Al₂NiRu₂ (space group I4mm), (1 1 0)-oriented surface, thickness t = 4.2 Å by hybrid DFT (HSE06) (remark: doubtful: it includes the strain energy of another functional's geometry) → surface formation energy 2.13 J/m²
Zn₂Mg₂Sr (space group I4/mmm), (1 0 0)-oriented surface, thickness t = 8.8 Å by DFT (PBEsol) → surface formation energy 0.81 J/m²